Calculated properties

| formula | case | theory | remark | energy relative to the rutile phase [meV per formula unit] |
|---|---|---|---|---|
| anatase-type TiO2 doped with 1 Ti-site Ba and 2 O-site F per 8 formula units | lowest in energy of the arrangements tried, cell shape and volume relaxed | HSE06 on r2SCAN+rVV10 geometries | the same calculation in r2SCAN+rVV10 missed its lab check; the rutile cell is partly reconstructed; these methods wrongly put other TiO2 phases below rutile | -173.6 |
| α-PbO2-type TiO2 with 2 Er substituted for Ti and 1 O vacancy per 12 formula units | lowest in energy of the arrangements tried, cell shape and volume relaxed | r2SCAN+rVV10 | this method missed its lab check; the rutile cell can't hold a distortion that may lower it; the α-PbO2-type cell is partly reconstructed; these methods wrongly put other TiO2 phases below rutile; the α-PbO2-type cell's phonons weren't tested | -78.6 |